Simulation summary

Ca3Tl5 [Cmcm] by DFT-r2SCAN → occupation n_6s per Tl atom 1.6, Tl 6s-band center vs. EF (occupied states) -6.41 eV, occupation n_6p per Tl atom 2.3, Tl 6p-band center vs. EF (occupied states) -2.10 eV
cubic AuNi6La12 [Im-3] by DFT-r2SCAN → occupation n_5d per La atom 2.3, La 5d-band center vs. EF (occupied states) -1.60 eV, occupation n_4f per La atom 0.2, La 4f-band center vs. EF (occupied states) -1.46 eV, occupation n_3d per Ni atom 8.8, Ni 3d-band center vs. EF (occupied states) -2.13 eV